compound & symmetry & system & method & remark & result \\
\hline
ZnInGaO4 & R3m & Ce on Zn's site & DFT-r2SCAN & - & Bader charge of the Ce atom in charge state +2 2.35 e \\
ferroelectric LiNbO3 & R3c & substitutional Ce impurity at the Li site & DFT-r2SCAN & this charge state isn't settled & Bader charge of the Ce atom in charge state +3 2.40 e; Bader charge of the Ce atom in charge state +2 2.18 e; Bader charge of the Ce atom in charge state +1 2.20 e; Bader charge of the Ce atom in charge state -2 2.11 e \\
tetragonal ZrO2 & - & substitutional Ce impurity at the Zr site & DFT-r2SCAN & - & Bader charge of the Ce atom in charge state +2 2.43 e; Bader charge of the Ce atom in charge state 0 2.42 e; Bader charge of the Ce atom in charge state -1 2.13 e \\
zinc-blende GeSi & F-43m & Ce on Si's site & DFT-r2SCAN & - & Bader charge of the Ce atom in charge state +1 1.40 e; Bader charge of the Ce atom in charge state -1 1.45 e \\
MgO & Fm-3m & substitutional Ce impurity at the Mg site & DFT-r2SCAN & - & Bader charge of the Ce atom in charge state +2 2.24 e; Bader charge of the Ce atom in charge state +1 1.91 e \\
cubic diamond (C) & - & substitutional Ce & DFT-r2SCAN & - & Bader charge of the Ce atom in charge state +2 1.61 e; Bader charge of the Ce atom in charge state +1 1.59 e; Bader charge of the Ce atom in charge state 0 1.58 e; Bader charge of the Ce atom in charge state -1 1.45 e \\
wurtzite InN & P63mc & Ce on In's site & DFT-r2SCAN & - & Bader charge of the Ce atom in charge state +1 2.07 e \\